Simulation summary

Calculations on interstitial H adjacent to interstitial F in monoclinic hafnium dioxide (charge 0, C1 symmetry, local vibrational mode: the 2nd highest of 2, a bend or wag of H across its bond to O) with r2SCAN yield a fractional contribution of the defect's hydrogen atom to the kinetic energy of the mode of 0.83 and a fraction of the mode's kinetic energy on one O atom 0.97 Å from the defect H atom of 0.10. With r2SCAN, we obtain for an O atom (bonded to 3 In and 1 Ga; 2.96 Å from the defect) at an O vacancy holding two H (charge +2; as one H on metal and a hydroxyl; the missing O was bonded to 3 In and 1 Zn; nearest metals Zn at 1.8 Å, In at 2.1 Å, In at 2.4 Å, In at 2.4 Å and Ga at 3.8 Å) in amorphous oxide with a metal composition of In:Ga:Zn = 2:1:1 (remark: not checked against measurements; a learned potential made the glass; without the cell's charged background, about 0.2 eV higher per unit of positive charge; with the core hole its sign may differ) an initial-state contribution to the O 1s binding energy shift from the average over O atoms in the defect-free film of 0.57 eV and an initial-state O 1s core-level binding energy shift relative to the same atom in the defect-free structure of 0.35 eV.